Computed values

r²SCAN predicts that Mg₃Au₂Ge (magnesium gold germanide) (space group P4/mmm, No. 123) has an ε″ (interband, 3 eV) of 4.2 and an ε″ (interband, 5 eV) of 3.7.

r²SCAN gives HfO2 (space group Pbca) an average Bader volume per Hf atom of 9.8 Å3 and an average Bader volume per O atom of 12.4 Å3.

r²SCAN predicts that NbRh₂Al₃ intermetallic (space group P4/mmm, No. 123) has an average volume per atom of 14.3 Å³/atom.

r²SCAN gives CaPd2GeSi (space group P4/nmm) a modulus of rigidity of 32.8 GPa, a tensile modulus of 89.5 GPa, a Poisson coefficient of 0.36, a ρ_calc of 6.49 g cm⁻³, a bulk modulus B of 108 GPa and an A^U of 0.44.

r²SCAN+rVV10 gives C₆H₁₂FeN₈O₈ (space group P1̄, No. 2) a dE_g/dP of -52.8 meV/GPa, a calculated derivative of the band gap with respect to ln V of 0.90 eV, a calculated slope of the minimum direct gap vs. ln(V/V0) of 0.78 eV and a bulk modulus B of 17.1 GPa.

r²SCAN+rVV10 shifted to the HSE06 gap gives K₃CeBi₂S₆ (potassium cerium bismuth sulfide) (space group C2/m, No. 12) a RI (long-wavelength limit) of 2.27, a clamped-ion dielectric permittivity ε(∞) of 5.16, an optical constant n at 589 nm of 2.36, a birefringence in the long-wavelength limit of 0.154, a 589 nm birefringence of 0.179 and a reciprocal dispersive power of 21.

r²SCAN predicts that Hf₃NbV₈ intermetallic (space group R3m, No. 160) has a N(EF) with SOC of 1.56 per eV per atom and a cohesive energy per atom with spin-orbit coupling (SOC) of 5.11 eV per atom.

r²SCAN gives PtAuSn₂ intermetallic (space group P3̄m1, No. 164) a reflectivity (450 nm) of 65 %, a reflectivity (550 nm) of 71 %, a reflectivity (633 nm) of 68 % and a reflectivity (650 nm) of 67 %.

r²SCAN+rVV10 predicts that Rb₃AuCl₂ (rubidium gold chloride) (space group I4/mmm, No. 139) has a hole effective mass in the ab plane of 0.76 m_0.

r²SCAN gives La₂Pd₄GaSi₃ (lanthanum palladium gallium silicide) (space group P4̄m2, No. 115) a Ga quadrupolar coupling magnitude of 21.7 MHz and a highest NQR transition frequency for Ga of 10.9 MHz.

r²SCAN gives double perovskite Sr₂ZnMoO₆ (space group I4/m, No. 87) a 3d-projected electron count per Zn site in the occupied bands of 9.9, an occupied Zn 3d band center relative to the valence band maximum of -4.13 eV, a 4d-projected electron count per Mo site in the occupied bands of 3.4, an occupied Mo 4d band center relative to the valence band maximum of -4.39 eV, a 2p-projected electron count per O site in the occupied bands of 5.1 and an occupied O 2p band center relative to the valence band maximum of -2.25 eV.

r²SCAN gives PrCd₂ intermetallic (space group P6/mmm, No. 191) a real dielectric function ε1(633 nm) of -5.9 and an absorptive part ε2 of the complex permittivity for 633 nm light of 12.

r²SCAN gives La₂Ni₂Al intermetallic (space group Cmmm, No. 65) a ΔEf of -0.36 eV per atom.

r²SCAN+rVV10 predicts that Cs₃AgSn₂Cl₉ (cesium silver tin chloride) (space group P3̄m1, No. 164) has a ΔEf of -1.65 eV per atom.

r²SCAN+rVV10 gives PuBr₂Cl₆ (space group C2/c, No. 15) an electron DOS effective mass of 10 m_0, a CB effective density of states at room temperature of 8.1e+20 per cm³, an energy separation to the next conduction band of the same spin of 0.00 eV, an energy separation to the opposite-spin conduction band minimum of 1.12 eV, a hole effective mass of 4.3 m_0 and a valence-band density-of-states effective mass of 5.8 m_0.

r²SCAN predicts that BaLu₂O₄ (barium lutetium oxide) (space group Pnma, No. 62) has a 11 component of the elastic stiffness tensor in Voigt notation of 217 GPa, a 12 component of the elastic stiffness tensor in Voigt notation of 72.2 GPa, a 13 component of the elastic stiffness tensor in Voigt notation of 90.0 GPa, a 22 component of the elastic stiffness tensor in Voigt notation of 280 GPa, a 23 component of the elastic stiffness tensor in Voigt notation of 89.0 GPa and a 33 component of the elastic stiffness tensor in Voigt notation of 222 GPa.